First-principles data

When MoCl$_{5}$* → MoCl$_{4}$* + Cl* on Mo(110) precovered with 10.7 O/nm² (lateral cell area: 1.12 nm²) is calculated with rev-vdW-DF2 (remark: this method missed its lab check on clean surfaces' barriers; the layer rearranges into a higher form than its reference, and a lower one may exist; it may split as it lands; the layer has a lower arrangement that the search missed; further bonds break past the saddle), the activation energy (E$_{a}$) relative to the adsorbed reactant state is 0.63 eV.

We ran LDA on Mg-doped polar orthorhombic ZrO$_{2}$ (Pca2₁) with Mg on 3.12% of cation sites and charge-compensating vacancies on 1.56% of O sites (-3% biaxially strained (001) film, disorder represented by a single Zr$_{31}$MgO$_{63}$ SQS, concerted polarization flip, polar and spacer layers exchanging roles) (remark: the same calculation in r2SCAN+rVV10 missed its lab check; real films switch at far lower fields) and found that its ideal coercive field from the steepest point of the switching energy profile, forward is 14.3 MV/cm and its theoretical intrinsic coercivity from the steepest slope of the polarization-reversal path, backward is 11.2 MV/cm.